According to DFT-PBEsol, SnTiSr2O6 in I4/m, no. 87 (-4.5% biaxial strain in the (100) plane, other dimensions held) has an elastic strain energy of 75.86 meV/atom and a mean in-plane stress σ_∥ (positive = tensile) of -23.71 GPa.

At the DFT-PBE level, WO3 in Cmcm, no. 63 (+2.4% biaxial strain in the (010) plane, other dimensions held) shows an elastic strain energy of 19.13 meV/atom and a mean in-plane stress σ_∥ (positive = tensile) of 8.748 GPa.

According to PET-OMAD-S (machine-learned potential), Li2ClF in P4/mmm, no. 123 (+3% uniaxial strain along [100]) has an elastic strain energy of 2.602 meV/atom and a σ_uniaxial (tensile > 0) of 2.179 GPa.

At the PET-MAD-S 1.6 (machine-learned potential) level, ZrHfSi2O8 in I-4m2, no. 119 (+0.8% biaxial strain in the (001) plane) shows an elastic strain energy of 1.729 meV/atom and a mean in-plane stress σ_∥ (positive = tensile) of 3.103 GPa.